[DFT-LDA] Ta3Ir6Cu2Au [Immm]: DOS near EF (about ±0.4 eV) = 0.585 states/eV per atom
[PET-MAD-S 1.6 (machine-learned potential)] tetragonal InRu3Ti2 [P4/mmm, #123]: C44 = 65.66 GPa, polycrystalline Poisson's ratio ν (Hill average) = 0.281, longitudinal sound velocity vl (polycrystalline) = 5.645 km s⁻¹, polycrystalline shear wave velocity = 3.113 km s⁻¹, elastic-constant Debye temperature TD = 416.6 K
[EAM (force field)] trigonal Cu8Ni3Co [P-3m1, #164]: Voigt–Reuss–Hill shear modulus = 62.46 GPa, E_VRH = 161.9 GPa, C11 = 241.5 GPa, C12 = 91.45 GPa, C13 = 68.85 GPa, C33 = 252.3 GPa
[GW (G0W0@PBEsol)] cubic AuZrMgLi [F-43m, #216]: theoretical VBM–CBM gap = 0.6 eV